{"compound": "Cu cluster with 2 atoms on a free-standing MoS2 single layer containing V_S at one in 16 top S sites", "system": "unreacted with the surface", "method": "rev-vdW-DF2", "remark": "the same calculation in r2SCAN+rVV10 missed its lab check; only one of the forms has an atom in the vacancy; a much lower form may have been missed", "energy of the heaped or upright form less the flat-lying form [eV]": 1.14}
{"compound": "As lattice diffusion in face-centred cubic Cu", "method": "DFT-PBEsol", "remark": "the same calculation in r2SCAN missed its lab check", "vacancy-mediated migration barrier of substitutional As on Cu sites, as an As–vacancy pair [eV]": 0.82}
{"compound": "Cl* on Si-terminated tetragonal MoSi2(112)", "method": "r2SCAN+rVV10//rev-vdW-DF2", "remark": "the same calculation in rev-vdW-DF2 missed its lab check on binding energies", "G_ads (harmonic), 10 Pa, 200 °C [eV]": -2.90, "G_ads (harmonic), 10 Pa, 300 °C [eV]": -2.70, "G_ads (harmonic), 10 Pa, 400 °C [eV]": -2.50}
{"compound": "reaction Si3H8* → SiH3SiH2* + SiH3* on Si-terminated C54-TiSi2(111) precovered with 10.3 Cl per nm²", "system": "1.36 nm² cell", "method": "rev-vdW-DF2", "remark": "this method missed its lab check on clean surfaces' barriers; the surface itself rearranges; the layer rearranges into a higher form than its reference, and a lower one may exist; the layer rearranges into a lower form than its reference; the layer has a lower arrangement that the search missed; the saddle has no imaginary mode on a rigid slab; counts from the reactant's rearranged layer; the top may be too high, as its layer is in a higher form than the reactant's; may include a further rebuilding of the surface", "E_a,rev (from separately adsorbed products) [eV]": 2.03}
{"compound": "reaction of [Sn(OH)4(H2O)2] with C2H8O7P2 in water to give [Sn(C2H6O7P2)(OH)2(H2O)2] and 2 H2O", "system": "ligand, in any protonation state: 1-hydroxyethane-1,1-diphosphonate", "method": "ωB97M-V/SMD//B3LYP-D4 with 12 explicit outer waters", "remark": "not checked against measurements, and ωB97M-V/SMD's mean absolute error on binding constants is 1.8 log units", "log_10 K (25 °C)": 5.9, "standard Gibbs free energy change for the reaction at 25 °C [kJ/mol]": -33.8}
{"compound": "(2×2)-O_fcc/Ir(111) at θ_O = 0.25", "system": "O atom (bonded to C and Al, and to Ir of the surface) of intact adsorbed AlMe2(OiPr), coverage 0.98 per nm²", "method": "r2SCAN on r2SCAN+rVV10 geometries", "remark": "at best metastable, as a reacted form is lower", "Bader charge on O in the ground state [e]": -1.22, "Bader charge on core-ionised O, counting the hole's positive charge [e]": -0.77, "core-hole-induced increase in the adsorbate's Bader electron count (overestimates CT)": 0.41}
{"compound": "self-trapped-hole peroxide state (q = +2) in a-In-Ga-Zn-O with In:Ga:Zn = 1:2:1", "system": "on atoms within a few Å of an O site at the top of the valence band, originally bonded to Ga at 1.88 Å, Zn at 1.95 Å, Zn at 2.00 Å, Zn at 2.08 Å, Fermi level at the conduction band minimum, against the perfect film", "method": "DD-PBE0", "remark": "a learned potential made the glass; not checked against measurements, and a related check on crystals missed; one site in one model", "formation energy of the defect in the +2 charge state [eV]": 4.23}
{"compound": "unfunctionalized AlN(10-10)", "system": "ordered monolayer of the thiol C18H38S (R-SH → RS* + H*, R = octadecyl, H* on a surface anion), 2.59 molecules per nm², 2 per cell", "method": "rev-vdW-DF2", "remark": "this kind of calculation missed its lab check; such changes were mostly too negative", "coating-induced work function change Δφ from the vacuum level shift under flat-band conditions [eV]": -0.70}